DFT results

At the r2SCAN on HSE06 geometries level, S on N's site next to a vacancy of N in wurtzite AlN in P63mc (charge +1, spin 1/2, about C1 symmetry, nucleus: N with 4 Al at 1.87 to 1.89 Å, 4.52 Å from the atom with the most spin) shows an e²Qq/h (¹⁴N) of 0.08 MHz and a spin density integrated over the atom's Voronoi cell of 0.051 electrons.
According to r2SCAN on HSE06 geometries, a silver atom occupying a gallium lattice site in hexagonal gallium nitride (charge -1, spin 1/2, about C3v symmetry, nucleus: N with 4 Ga at 1.96 Å, 5.35 Å from the atom with the most spin) has an e²Qq/h (¹⁴N) of 0.10 MHz and a spin density integrated over the atom's Voronoi cell of 0.010 electrons.